Compound	Case	Theory	Remark	Result
Ni at the bcc Mo Σ3(110) twist grain boundary	Γ = 1/0.84 atoms/nm²	r²SCAN	only its sign was checked against measurements	free-surface minus interface segregation energy per solute atom (Rice-Wang, negative = embrittling), with the most stable site on either fracture surface -0.38 eV; change in work of separation per area, solute in the most favourable surface site on either side of the fracture -0.07 J/m²
hydroxylated rutile SnO2(110), with 4.7 terminal OH and 4.7 bridging OH per nm²	etch step *Sn + *OH + HBr(g) → *Sn-Br + H2O(g) (HBr turning OH into H2O), simulation cell of 1.29 nm²	HSE06-D3(BJ)//r²SCAN+rVV10	not checked against measurements; a higher saddle may lie on the way; a lower path may exist; sensitive to the slab's thickness; the saddle covers only a later part of the step; the saddle covers only part of the step	ΔE‡_rev (adsorbed products → TS) 0.95 eV
β-Si3N4	complex of aluminum at the silicon position and a silicon-on-nitrogen antisite defect (AlSi–SiN), nitrogen site having 3 silicon neighbours, mean distance 1.73 Å, excess of spin-up over spin-down worth 0 μB at charge 0 and 1 μB at charge -1, charge -1 relaxed to a metastable form	HSE	one charge is never the lowest (negative U); the pair isn't bound at some charges	total mass-weighted distortion ΔQ (0/-1) 3.62 amu^½ Å; maximum ionic displacement between the 0 and -1 charge states 0.59 Å
reaction Ru(dmbd)(CO)3* → Ru(CH3C(CH2)C(CH2)CH2)(CO)3* + H* on Al-terminated RuAl(100) precovered with 22.3 Ru per nm²	1.61 nm² cell, dmbd: 2,3-dimethylbutadiene	harmonic transition-state theory on r²SCAN+rVV10//rev-vdW-DF2	the same calculation in rev-vdW-DF2 missed its lab check on clean surfaces' barriers; may include the slab's own magnetism; an adsorbed state may be short-lived; it may split as it lands; the search may have missed a lower arrangement of the layer; may be too fast, as any rise to the separated fragments isn't counted	log10 of the forward rate constant in s⁻¹ at 200 °C 10.9; log10 of the forward rate constant in s⁻¹ at 300 °C 11.3; log10 of the forward rate constant in s⁻¹ at 400 °C 11.6
zinc-blende Ge₀.₅Si₀.₅	substitutional erbium on the germanium site, 1×10²⁰ cm⁻³ of off-center erbium in the +1 charge state, ordered host model, no scattering by free electrons or holes	r²SCAN + T-matrix and Boltzmann transport	this method missed its lab check on dopants that give free carriers; the real, disordered material conducts heat much less well; sensitive to a small gap between the defect's levels	average rate of phonon scattering by defects at 0.5 THz 0.096 ns⁻¹; average rate of phonon scattering by defects at 1 THz 2.8 ns⁻¹; average rate of phonon scattering by defects at 1.5 THz 160 ns⁻¹; average rate of phonon scattering by defects at 2 THz 82 ns⁻¹; average rate of phonon scattering by defects at 3 THz 130 ns⁻¹; average rate of phonon scattering by defects at 4 THz 110 ns⁻¹
amorphous In-Ga-Zn-O (In:Ga:Zn = 1:1:2)	O atom (bonded to 2 In and 2 Zn; 2.61 Å from the defect) at an O vacancy holding one H (charge +1; as H on metal; the missing O was bonded to 1 In and 2 Zn; nearest metals Zn at 1.9 Å, Zn at 1.9 Å, In at 2.8 Å, Ga at 3.2 Å and Ga at 3.4 Å)	HSE06 on r²SCAN geometries	such values missed their lab check; a learned potential made the glass	¹⁷O C_Q 2.25 MHz
gaseous MoCl5(OSiMe3)	name: pentachloro(trimethylsiloxo)molybdenum	B2GP-PLYP-D3(BJ)//ωB97X-D3(BJ)	not checked against measurements	vertical ionization energy 10.09 eV; EA_vert 3.76 eV; adiabatic EA 4.10 eV; vertical detachment energy (VDE) of the anion 4.14 eV
NH2 on clean, adsorbate-free zinc-blende ZnS(110)	coverage 0.82 × 10¹⁴ cm⁻², molecular state	r²SCAN+rVV10	-	shortest N-Zn bond length between adsorbate and surface 2.00 Å; shortest H···S hydrogen-bond distance (adsorbate N-H donor) 2.57 Å; largest change in N-H bond length on adsorption -0.008 Å